formula; space group; case; method; result; measured
Fe3GaC; R-3m; -; r2SCAN; "mass density 7.34 g/cm3; decomposition energy ΔE_d (compound minus competing phases) 134 meV per atom; E_coh 4.86 eV atom⁻¹; total density of states (TDOS) at E_F 0.45 per eV per atom"; -
LiGdTe2; P3m1; -; r2SCAN; "mass density 5.39 g/cm3; decomposition energy ΔE_d (compound minus competing phases) 15 meV per atom; E_coh 4.03 eV atom⁻¹"; -
Ca3IrSi3; Cm; no spin; r2SCAN; "mass density 4.13 g/cm3; E_coh 4.58 eV atom⁻¹; total density of states (TDOS) at E_F 0.467 per eV per atom"; -
Mg5Ag4Bi; P4/mmm; -; r2SCAN; "mass density 6.40 g/cm3; decomposition energy ΔE_d (compound minus competing phases) 60 meV per atom; E_coh 2.40 eV atom⁻¹; total density of states (TDOS) at E_F 0.28 per eV per atom"; -
TlSrI3; Cmcm; -; rev-vdW-DF2; "mass density 5.27 g/cm3; decomposition energy ΔE_d (compound minus competing phases) 11 meV per atom"; -
Cu2CdSnTeSe3; Cm; -; r2SCAN; "mass density 5.79 g/cm3; decomposition energy ΔE_d (compound minus competing phases) 19 meV per atom; E_coh 3.14 eV atom⁻¹; total density of states (TDOS) at E_F 0.00 per eV per atom"; -
ErMn6Sn6; P6/mmm; -; r2SCAN; "mass density 8.06 g/cm3; decomposition energy ΔE_d (compound minus competing phases) 1 meV per atom; total density of states (TDOS) at E_F 0.52 per eV per atom"; -
Sr3WN3; P6_3/m; -; r2SCAN; "mass density 5.56 g/cm3; decomposition energy ΔE_d (compound minus competing phases) 39 meV per atom; E_coh 4.94 eV atom⁻¹; total density of states (TDOS) at E_F 0.12 per eV per atom"; -
Hf3C2O; C2/m; -; r²SCAN+rVV10; "mass density 13.06 g/cm3; decomposition energy ΔE_d (compound minus competing phases) 27 meV per atom; E_coh 8.12 eV atom⁻¹; total density of states (TDOS) at E_F 0.23 per eV per atom"; -
Sr2Ga2TaSbO10; P2/c; -; r2SCAN; "mass density 5.96 g/cm3; decomposition energy ΔE_d (compound minus competing phases) 0 meV per atom; E_coh 5.62 eV atom⁻¹"; -
Li2BeSiS4; I-4; -; r²SCAN+rVV10; "mass density 2.11 g/cm3; decomposition energy ΔE_d (compound minus competing phases) -14 meV per atom; E_coh 4.26 eV atom⁻¹"; -
NaBa2O; Cmme; -; PBEsol; "mass density 3.08 g/cm3; decomposition energy ΔE_d (compound minus competing phases) -36 meV per atom; total density of states (TDOS) at E_F 0.51 per eV per atom"; -
Y5AsS4; Immm; -; r2SCAN; "mass density 4.93 g/cm3; decomposition energy ΔE_d (compound minus competing phases) 3 meV per atom; E_coh 5.72 eV atom⁻¹; total density of states (TDOS) at E_F 0.41 per eV per atom"; -
La4GeAsTe2; R-3m; -; r2SCAN; "mass density 6.12 g/cm3; decomposition energy ΔE_d (compound minus competing phases) 11 meV per atom; E_coh 5.08 eV atom⁻¹; total density of states (TDOS) at E_F 0.29 per eV per atom"; -
Y2Ir5P2; P4/mmm; -; r2SCAN; "mass density 13.75 g/cm3; decomposition energy ΔE_d (compound minus competing phases) 11 meV per atom; E_coh 6.59 eV atom⁻¹; total density of states (TDOS) at E_F 0.30 per eV per atom"; -
LuNiO3; Pnma; -; r2SCAN; "mass density 9.17 g/cm3; decomposition energy ΔE_d (compound minus competing phases) -26 meV per atom; E_coh 6.00 eV atom⁻¹"; -
Cu2SiTe2Se; Cc; -; r²SCAN+rVV10; "mass density 5.70 g/cm3; decomposition energy ΔE_d (compound minus competing phases) 65 meV per atom; E_coh 3.61 eV atom⁻¹"; -
Hf2AlSi2; P4/mbm; -; r2SCAN; "mass density 8.80 g/cm3; decomposition energy ΔE_d (compound minus competing phases) 115 meV per atom; E_coh 5.70 eV atom⁻¹; total density of states (TDOS) at E_F 0.62 per eV per atom"; -
HgGa4Sb4Te; Cm; -; r²SCAN+rVV10; "mass density 6.13 g/cm3; decomposition energy ΔE_d (compound minus competing phases) 14 meV per atom; E_coh 2.83 eV atom⁻¹"; -
AgCuCdSnSe4; I-4; -; r2SCAN; "mass density 5.69 g/cm3; decomposition energy ΔE_d (compound minus competing phases) 13 meV per atom; E_coh 3.07 eV atom⁻¹"; -
Sr2Ag5Zn5; Pmmm; -; r2SCAN; "mass density 7.24 g/cm3; decomposition energy ΔE_d (compound minus competing phases) 17 meV per atom; E_coh 2.32 eV atom⁻¹; total density of states (TDOS) at E_F 0.39 per eV per atom"; -
Cu2GeTeS2; Cc; -; r²SCAN+rVV10; "mass density 5.26 g/cm3; decomposition energy ΔE_d (compound minus competing phases) 63 meV per atom; E_coh 3.76 eV atom⁻¹"; -
InTaO3; C2/m; -; r²SCAN+rVV10; "mass density 6.99 g/cm3; decomposition energy ΔE_d (compound minus competing phases) 102 meV per atom; E_coh 6.34 eV atom⁻¹"; -
Fe2Sc4O9; P-3c1; -; r²SCAN+U; mass density 4.31 g/cm3; -
Zr5Ge3; P6_3/mcm; -; r2SCAN; "mass density 7.04 g/cm3; decomposition energy ΔE_d (compound minus competing phases) -13 meV per atom; E_coh 5.88 eV atom⁻¹; total density of states (TDOS) at E_F 0.42 per eV per atom"; density = 7.29 g/cm³ (Mn5Si3 type, x-ray density)
Ru2Zn3Sn2; Pnma; -; r²SCAN+rVV10; "mass density 9.14 g/cm3; decomposition energy ΔE_d (compound minus competing phases) -12 meV per atom; E_coh 3.82 eV atom⁻¹; total density of states (TDOS) at E_F 0.26 per eV per atom"; -
B3 BeS; -; -; r2SCAN; "mass density 2.35 g/cm3; decomposition energy ΔE_d (compound minus competing phases) -1225 meV per atom; E_coh 4.59 eV atom⁻¹"; density = 2.36 g/cm³ (ZnS type), cohesive energy = 199.7 kcal/mol
Zr2NbGe2; P4/mbm; -; r2SCAN; "mass density 7.55 g/cm3; decomposition energy ΔE_d (compound minus competing phases) 17 meV per atom; E_coh 5.95 eV atom⁻¹; total density of states (TDOS) at E_F 0.38 per eV per atom"; -
HfTaN; P3m1; -; r2SCAN; "mass density 14.50 g/cm3; decomposition energy ΔE_d (compound minus competing phases) 78 meV per atom; E_coh 7.57 eV atom⁻¹; total density of states (TDOS) at E_F 0.20 per eV per atom"; -
InGeSe; R-3m; -; r²SCAN+rVV10; "mass density 5.41 g/cm3; decomposition energy ΔE_d (compound minus competing phases) 6 meV per atom; E_coh 3.57 eV atom⁻¹"; -
Hg4ZnTe5; R3m; -; r²SCAN+rVV10; "mass density 7.49 g/cm3; decomposition energy ΔE_d (compound minus competing phases) 14 meV per atom; E_coh 1.92 eV atom⁻¹"; -
RaSc2F8; C2/m; -; r2SCAN; "mass density 5.56 g/cm3; decomposition energy ΔE_d (compound minus competing phases) 13 meV per atom; E_coh 5.70 eV atom⁻¹"; -